DFT results

compound; space group; system; functional; remark; energy relative to the most stable terrace site [eV]
cubic Cu (copper); Fm-3m; atomic hydrogen adsorbed on the (111) surface, fcc-bound H at the A step (1 Cu_edge, 2 Cu_terrace), unreconstructed (557) vicinal with 12.4 Å wide terraces, step coverage 1 H per 7.6 Å; RPBE on rescaled PBEsol geometries; not checked against measurements; 0.01
Ru; P63/mmc; adsorbed atomic H on the (0001) surface, unreconstructed, with the A step (close-packed, with a square microfacet), on the vicinal (01-19) surface with terraces 10.5 Å wide on average, between A and B steps in turn, one H per 8.1 Å of step, with H at the step, bonded to 2 Ru of the step's edge; RPBE on rescaled PBEsol geometries; not checked against measurements; -0.01
cubic Ag (elemental silver); Fm-3m; atomic sulfur adsorbed on the (111) surface, S in a mid-terrace hcp site on unreconstructed vicinal (332), coordinated to 3 terrace Ag, close-packed B-type steps (triangular microfacet), terrace width 13.2 Å, one S per 8.6 Å of step; PBEsol; not checked against measurements; 0.05
cubic Pt (platinum); Fm-3m; atomic hydrogen adsorbed on the (111) surface, H adsorbed at a mid-terrace hcp site, coordinated to 3 terrace Pt atoms, on unreconstructed stepped (557) with 13.6 Å terraces and close-packed, square-microfacet A steps, one H every 8.3 Å along the step direction; PBEsol; not checked against measurements; 0.04